DFT results

With SG4, we obtain for a (1 0 0)-oriented surface of GeLaPRu₂ (I4mm) (d_slab = 6.2 Å) (remark: doubtful: it includes the strain energy of another functional's geometry) a surface energy per unit area of 2.1 J/m^2.